Si2CGe (P3m1), P = 8 GPa by DFT (LDA) → DOS near EF (about ±0.2 eV) 0.262 states/eV per atom
TiHfGe2Si2 (C2), in the TiTaGe2Si2 lattice by DFT-PBEsol → DOS near EF (about ±0.2 eV) 0.328 states/eV per atom
BaAu4Sb2 (R-3m) by DFT-r2SCAN → DOS near EF (about ±0.2 eV) 0.225 states/eV per atom
Mn4H5 (P-42m), in the Ti4H5 lattice by DFT-PBE → DOS near EF (about ±0.2 eV) 0.362 states/eV per atom, spin polarization around the Fermi energy -30.14 %, maximum site-projected spin moment 3.236 μ_B
V3Ge (P63/mmc) by rSCAN → DOS near EF (about ±0.2 eV) 0.843 states/eV per atom, spin polarization around the Fermi energy -28.15 %, maximum site-projected spin moment 0.325 μ_B
Co2PBr (P-6m2), -1% isotropic strain within the (0001) plane by DFT-PBEsol (remark: doubtful) → DOS near EF (about ±0.2 eV) 0.473 states/eV per atom
CuSnO2 (P4mm), -1.2% isotropic strain within the (001) plane by r2SCAN+D3(BJ) (remark: doubtful) → DOS near EF (about ±0.2 eV) 0.223 states/eV per atom
ZrMoN2 (P-6m2) by DFT-PBEsol → DOS near EF (about ±0.2 eV) 0.534 states/eV per atom, average Fermi velocity 2.590 10⁵ m/s
In3AlN2P2 (P3m1), in the Ga3AlN2P2 lattice by DFT-PBE → DOS near EF (about ±0.2 eV) 0.114 states/eV per atom
Fe2O3 (R-3c) by DFT-PBEsol (remark: doubtful: the average over energy may be far from the value at the Fermi level itself, and can even change the other way) → DOS near EF (about ±0.2 eV) 0.791 states/eV per atom
Fe2CoPd (Pmmm) by DFT (LDA) → DOS near EF (about ±0.2 eV) 1.153 states/eV per atom, average Fermi velocity 2.553 10⁵ m/s, spin polarization around the Fermi energy -50.15 %, maximum site-projected spin moment 2.599 μ_B
GaAl3As4 (P2/m), +2% biaxial strain in the (100) plane, other dimensions held by DFT-PBE → DOS near EF (about ±0.2 eV) 0.322 states/eV per atom, E_strained − E_unstrained 7.838 meV atom⁻¹, mean biaxial stress (tension positive) 3.136 GPa
Al2NAs (P-4m2) by DFT (LDA) → DOS near EF (about ±0.2 eV) 0.236 states/eV per atom, average Fermi velocity 5.082 10⁵ m/s
NiAs-type CrTe (P63/mmc) by DFT-PBE (remark: not the ground state) → DOS near EF (about ±0.2 eV) 1.251 states/eV per atom, average Fermi velocity 2.846 10⁵ m/s, maximum site-projected spin moment 3.089 μ_B [experiment: ordered moment = 2.45 μB (NiAs type, for Cr)]
Ag4CuAl5 (P-6m2), strained +1.12% in shear between [11-20] and [0001] by DFT (LDA) → DOS near EF (about ±0.2 eV) 0.263 states/eV per atom, E_strained − E_unstrained 0.262 meV atom⁻¹, stress in shear 0.473 GPa
ordered CoGe0.4Si0.6 (P4/mmm) by DFT-PBE → DOS near EF (about ±0.2 eV) 0.586 states/eV per atom, spin polarization around the Fermi energy -26.72 %, maximum site-projected spin moment 0.599 μ_B